formula  case  theory  remark  result
H interstitial in amorphous In-Ga-Zn-O (In:Ga:Zn = 1:4:1)  174-atom model no. 3  DD-PBE0  a learned potential made the glass; the activation energy is too high, to judge by measurements  long-range diffusion barrier relative to the most stable site, q = +1 1.37 eV
Si3H8* dissociation to SiH3SiH2* and SiH3* on the Si termination of ZrSi2(021) (c < a < b setting)  -  harmonic transition-state theory on RPBE//rev-vdW-DF2  a pose with a barely broken bond is lower; the saddle is mainly another motion than the bond's breaking; the reactant is unbound in this method, so this means little  log10 of the rate constant of the forward reaction in s⁻¹ at 200 °C 10.0; log10 of the rate constant of the forward reaction in s⁻¹ at 300 °C 10.3; log10 of the rate constant of the forward reaction in s⁻¹ at 400 °C 10.5
reaction Mo((CH3)3CN)2(N(CH3)2)2* → Mo(CH3C(CH2)(CH3)N)((CH3)3CN)(N(CH3)2)2* + H* on Mo(110) precovered with 9.1 H per nm²  in-plane cell area 1.75 nm²  harmonic transition-state theory on r²SCAN+rVV10//rev-vdW-DF2  the same calculation in rev-vdW-DF2 missed its lab check on clean surfaces' barriers; may be too fast, as any rise to the separated fragments isn't counted  log10 of the rate constant of the forward reaction in s⁻¹ at 200 °C 3.3; log10 of the rate constant of the forward reaction in s⁻¹ at 300 °C 4.9; log10 of the rate constant of the forward reaction in s⁻¹ at 400 °C 6.1; log10 γ (reaction probability per gas-phase collision with the surface, no blocking by the layer, 300 °C) 0.0
freestanding (-111)-oriented monoclinic Hf0.5Zr0.5O2 (P21/c) thin film with a thickness of 5 cation layers  alternate-plane Hf/Zr ordering, 4 O_ads (peroxo) per 44 Å² on each side  r²SCAN+rVV10  not checked against measurements  effective CN in cation plane 1, counted from the surface of higher vacuum energy 7.5; effective CN in cation plane 2, counted from the surface of higher vacuum energy 6.8; effective CN in cation plane 3, counted from the surface of higher vacuum energy 6.8; effective CN in cation plane 4, counted from the surface of higher vacuum energy 6.8; effective CN in cation plane 5, counted from the surface of higher vacuum energy 7.5
NH3 on 1 ML H-capped 4H-SiC(0001) (one H atop each top Si)  molecular adsorption, coverage 1.02 nm⁻²  ωB97M-V//r²SCAN+rVV10  not checked against measurements  E_slab+ads − E_slab − E_ads,free -0.11 eV
fragmentation pathway [MnH(CO)2]⁺ → Mn(CO)2 + [H]⁺ (gas phase)  -  ωB97M-V//ωB97X-D3(BJ)  not checked against measurements  fragmentation energy at 0 K 9.57 eV
reaction Ru(tmm)(CO)3* + O* → Ru(CO)3* + CH2C(CH2)CH2O* on Ru(0001) precovered with 10.1 O per nm²  1.59 nm² cell, tmm: trimethylenemethane  RPBE//rev-vdW-DF2  the barrier may be far too high, as the path may not begin at the reactant's lowest pose; the barrier may be too low, as DFT didn't follow the whole path; DFT didn't follow the whole path  transition-state energy relative to the separately adsorbed reactants 2.25 eV
wurtzite GaN with Sc on 50% of the cation sites  (0001) film at 0% biaxial strain, one quasi-random Ga24Sc24N48 cell, single domain  r²SCAN  not checked against measurements  stiffness coefficient C11 264 GPa; stiffness coefficient C12 145 GPa; stiffness coefficient C13 127 GPa; stiffness coefficient C33 157 GPa; stiffness coefficient C44 81 GPa
bare W(110)  reaction SiH3(NiPr2) → SiH2(NiPr2)* + H* (SiH3(NiPr2) = (diisopropylamino)silane) at a full inhibitor layer of butanethiol (bound by BuSH → C4H9* + S* + ½ H2; 2.7 per nm²), less one molecule per cell,, 1.48 nm² cell  r²SCAN+rVV10  not checked against measurements  reaction energy to the adsorbed products, relative to the separated reactants -3.19 eV
gas-phase oxygen transfer Ru(C2H5)Cp(CO) + N2O → RuO(C2H5)Cp(CO) + N2  -  ωB97M-V//ωB97X-D3(BJ)  this method missed its lab check on activation energies; one step's saddle wasn't found in DFT  relative enthalpy of the triplet transition state for step 1 of 2 at 298 K (separated reactants = 0) 168.7 kJ mol⁻¹
thermal ALD of PtSi on Si-terminated PtSi(011) (b < a < c setting) using Pt(CH2CHCH2)2 followed by Si2H6  doses: 10 Pa for 2 s then 100 Pa for 10 s, with 5 s purges  a mean-field microkinetic model on r²SCAN+rVV10//rev-vdW-DF2 (worse than guessing on published processes)  this model missed its lab check; growth from the precursor alone may be false; the model has no sink for the precursor's carbon, so any that stays limits growth; no sign that the precursor is stable; saturation is unsure, as dense layers rebuild the surface  highest temperature of the ALD window, scanned from 50 to 400 °C 150 °C
Mo((CH3)3CN)2(N(CH3)2)2(NH) adsorbed on Mo/N-terminated β-Mo2N(001)  -  rev-vdW-DF2  this method missed its lab check  formation energy relative to Mo(s), CH4(g), NH3(g) and H2(g) 5.65 eV